First-principles data

1. AlMe2Cl adsorbed on Ir(111), with a quarter layer of O in fcc hollows (2×2), not dissociated, surface concentration 0.98E14 cm-2: vdW-DF2 (remark: at best metastable, as a reacted form is lower in r2SCAN+rVV10) shortest interfacial Al-O bond, adsorbate Al to substrate O 1.88 Å
2. AlMe3 adsorbed on GaN(0001), with OH on three in four of the top Ga atoms and H2O on the rest, not dissociated, surface concentration 0.95E14 cm-2: r2SCAN+rVV10 (remark: the slab has an unscreened polarization field; the surface is metastable, as it has a lower form; at best metastable, as a reacted form is lower in r2SCAN+rVV10) shortest interfacial Al-O bond, adsorbate Al to substrate O 1.91 Å, largest change in Al–C bond distance upon adsorption 0.043 Å
3. AlCl3 on p(2×1)-O/Mo(110), 0.5 ML O in threefold hollows, not dissociated, surface concentration 0.89E14 cm-2: vdW-DF2 (remark: at best metastable, as a reacted form is lower in r2SCAN+rVV10) shortest interfacial Al-O bond, adsorbate Al to substrate O 1.83 Å
4. AlCl3 adsorbed on dehydrated a-SiO2 with strained, exposed Si sites and a free OH density of 1.4 nm⁻², not dissociated, surface concentration 0.69E14 cm-2: r2SCAN+rVV10 (remark: one small patch, and a learned potential made the glass; the surface is metastable, as it has a lower form; at best metastable, as a reacted form is lower in r2SCAN+rVV10) shortest interfacial Al-O bond, adsorbate Al to substrate O 1.91 Å, largest change in Al–Cl bond distance upon adsorption 0.050 Å
5. AlCl3 precursor or reactant on an unpassivated α-MoO3(010) surface, not dissociated, surface concentration 0.77E14 cm-2: r2SCAN+rVV10 shortest interfacial Al-O bond, adsorbate Al to substrate O 1.89 Å, largest change in Al–Cl bond distance upon adsorption 0.048 Å
6. adsorption system of AlBr3 on hydroxylated Al2O3(0001) (α phase), 15.3 bridging OH nm^-2, not dissociated, surface concentration 0.73E14 cm-2: r2SCAN+rVV10 shortest interfacial Al-O bond, adsorbate Al to substrate O 1.99 Å, closest H···Br hydrogen-bonding contact, surface O-H as donor 2.17 Å, largest change in Al–Br bond distance upon adsorption 0.235 Å
7. AlMe3 adsorbed on bare rutile SnO2(110), not dissociated, surface concentration 0.78E14 cm-2: r2SCAN+rVV10 (remark: the gap nearly closes, so it's sensitive to the cell and method; at best metastable, as a reacted form is lower in r2SCAN+rVV10) shortest interfacial Al-O bond, adsorbate Al to substrate O 1.89 Å, largest change in Al–C bond distance upon adsorption 0.064 Å
8. AlMe2Cl adsorbed on AlN(10-10), with one OH on each top Al and one H on each top N, not dissociated, surface concentration 1.08E14 cm-2: r2SCAN+rVV10 (remark: the surface is metastable, as it has a lower form) shortest interfacial Al-O bond, adsorbate Al to substrate O 1.87 Å, closest H···Cl hydrogen-bonding contact, surface O-H as donor 2.30 Å, largest change in Al–Cl bond distance upon adsorption 0.107 Å, largest change in Al–C bond distance upon adsorption 0.023 Å
9. AlMe3 adsorbed on Si(111), with one OH on each top Si atom, not dissociated, surface concentration 0.87E14 cm-2: r2SCAN+rVV10 (remark: an idealized termination) shortest interfacial Al-O bond, adsorbate Al to substrate O 1.96 Å, largest change in Al–C bond distance upon adsorption 0.023 Å
10. Al(NMe2)3 adsorbed on Ru(0001), with a quarter layer of O in hcp hollows (2×2), not dissociated, surface concentration 0.99E14 cm-2: vdW-DF2 shortest interfacial Al-O bond, adsorbate Al to substrate O 1.86 Å
11. AlMe2Cl adsorbed on TiN(111), with a full layer of O in the places of the next N, and H on one O in three, not dissociated, surface concentration 1.08E14 cm-2: vdW-DF2 (remark: an idealized termination) shortest interfacial Al-O bond, adsorbate Al to substrate O 1.94 Å
12. AlMe2Cl adsorbed on 4H-SiC(0001), with one OH on each top Si atom, not dissociated, surface concentration 1.02E14 cm-2: r2SCAN+rVV10 (remark: an idealized termination) shortest interfacial Al-O bond, adsorbate Al to substrate O 2.00 Å, closest H···Cl hydrogen-bonding contact, surface O-H as donor 2.05 Å, largest change in Al–Cl bond distance upon adsorption 0.084 Å, largest change in Al–C bond distance upon adsorption 0.020 Å
13. AlCl3 on the Si0.5Ge0.5(100) surface bearing OH on Si and H on Ge of every dimer in the alternate-side configuration, not dissociated, surface concentration 0.82E14 cm-2: r2SCAN+rVV10 (remark: one random arrangement of the alloy) shortest interfacial Al-O bond, adsorbate Al to substrate O 1.85 Å, closest H···Cl hydrogen-bonding contact, surface O-H as donor 2.32 Å, largest change in Al–Cl bond distance upon adsorption 0.065 Å